Calculated properties

## gas-phase dissociation RhCp(CO)(thf) → RhCp(thf) + CO, thf: tetrahydrofuran
r2SCAN-D4//ωB97X-D3(BJ) results
remark: not checked against measurements
energy required to break the bond at T = 0 K: 2.49 eV